Calculated properties

1. T2 phase B2SiW5: DFT-r2SCAN spectral width of the hyperbolic region 0.00 eV, C* (CIE L*C*h) 14, CIELAB L* 84, red–green coordinate a* 0.00, b* 14, minimum plasma energy over polarizations 5.12 eV
2. β-bismuth monoiodide: HSE06 with spin-orbit coupling signed inversion gap at the HSE06 level (positive if normal, negative if inverted) -0.14 eV, HSE06+SOC band gap 0.00 eV, topological bandgap Eg,topo (HSE06) 0.00 eV
3. Ga2Mn2O7 (Fd-3m, No. 227): r²SCAN+U m*_DOS,e 0.24 mₑ, smallest splitting between the lowest and next conduction bands near the conduction band minimum 1.42 eV, smallest principal value of the conduction-band effective mass tensor 0.39 mₑ, effective electron mass mn* in the direction of largest mass 0.39 mₑ, vertical energy gap from the conduction band edge to the next band up 1.49 eV, valence-band DOS effective mass 4.94 mₑ
4. BrHgO3P (P21, No. 4): r²SCAN+rVV10 highest Γ-point phonon frequency without LO–TO splitting 1243 cm-1, Raman shift of the strongest line from 120 to 400 cm⁻¹ 224 cm-1, Raman efficiency of the most intense line between 120 and 400 cm⁻¹ 484.1 10⁻⁹ per cm and steradian, Raman efficiency summed over all non-longitudinal modes between 120 and 400 cm⁻¹ 746.3 10⁻⁹ per cm and steradian, integrated intensity of the strongest Raman peak between 120 and 400 cm⁻¹ relative to the whole spectrum 30 %
5. Br14Pb5Sr3Te (Imm2, No. 44): HSE06+D3 calculated VBM–CBM gap 2.71 eV
6. LiBH4 (P42/mnm): rev-vdW-DF2 magnetic moment per atom 0.00 μ_B/atom
7. As2CaGa2 (R-3m, No. 166): DFT-r2SCAN theoretical density 4.77 g/cm3, energy relative to competing phases -21 meV/atom, E_coh 3.48 eV atom⁻¹; vs experiment: As2CaGa2 (trigonal): density = 4.793 g/cm³ (200 K, calculated from X-ray cell)
8. Cl3InMg (R3m, No. 160): r²SCAN+rVV10 volume 24.2 Å³ per atom
9. CsNb3O10Pb2 (Pmc21, No. 26): DD-r²SCANH with spin-orbit coupling calculated VBM–CBM gap 3.47 eV
10. BaPbSn (P-3m1, No. 164): r²SCAN+rVV10 theoretical density 7.07 g/cm3, energy relative to competing phases 10 meV/atom, E_coh 3.61 eV atom⁻¹, density of states at the Fermi energy 0.02 per eV per atom
11. FeKSe2 (C2/c, No. 15): r²SCAN+rVV10 m*_DOS,e 4.33 mₑ, smallest principal value of the conduction-band effective mass tensor 2.25 mₑ, effective electron mass mn* in the direction of largest mass 9.23 mₑ, vertical energy gap from the conduction band edge to the next band up 0.13 eV, valence-band DOS effective mass 1.93 mₑ, hole effective mass in the lightest direction 0.65 mₑ
12. BiCu2S4Y (P3m1, No. 156): DFT-r2SCAN volume 20.9 Å³ per atom